Calculated properties

Q: What does DFT (PBEsol) give for BaCo6As2 (P4/mmm) (+2.4% biaxial strain in the (001) plane, other dimensions held)?
A: The near-Fermi-level density of states (DOS, window half-width ≈ 0.2 eV) is 1.115 states/eV per atom, the near-E_F spin polarization is -34.08 %, the largest atomic spin magnetic moment is 1.795 μB and the average in-plane stress (tensile positive) is 4.308 GPa.

Task: estimate the hybrid DFT (HSE06) result for orthorhombic Zn3SiO (Imma, #74).
Answer: near-Fermi-level density of states (DOS, window half-width ≈ 0.2 eV) 0.107 states/eV per atom

Q: What does DFT (LDA) give for tetragonal LaLuBi2 (P4/mmm, #123)?
A: The near-Fermi-level density of states (DOS, window half-width ≈ 0.2 eV) is 0.139 states/eV per atom.

Task: estimate the WC result for monoclinic Hf3VC3N (Cm, #8) (lattice fixed to that of Ti3VC3N).
Answer: near-Fermi-level density of states (DOS, window half-width ≈ 0.2 eV) 0.216 states/eV per atom

Task: estimate the GFN1-xTB (tight binding) result for trigonal NbWMoS6 (P3m1, #156) (uniaxial strain ε = -3% along [11-20]) (remark: doubtful: it relaxed to a cell whose proportions differ from the given one's by over 8%).
Answer: near-Fermi-level density of states (DOS, window half-width ≈ 0.2 eV) 0.469 states/eV per atom, strain energy per atom 7.198 meV per atom and σ_uniaxial (tensile > 0) -4.879 GPa

Q: What does DFT (PBEsol) give for tetragonal Fe3GaIn2 (P4/mmm, #123) (remark: doubtful)?
A: The near-Fermi-level density of states (DOS, window half-width ≈ 0.2 eV) is 1.078 states/eV per atom, the near-E_F spin polarization is -61.78 %, the E_MCA (positive: easy axis, negative: easy plane) is -0.041 meV per atom and the MAE per unit volume (positive for easy-axis anisotropy) is -0.454 MJ/m³.

Q: What does DFT (PBEsol) give for tetragonal Zr4GaSi (I422, #97) (external pressure of 1.5 GPa)?
A: The near-Fermi-level density of states (DOS, window half-width ≈ 0.2 eV) is 0.742 states/eV per atom.

Q: What does DFT (r2SCAN) give for orthorhombic In4GaAs3P2 (Imm2, #44)?
A: The near-Fermi-level density of states (DOS, window half-width ≈ 0.2 eV) is 0.525 states/eV per atom.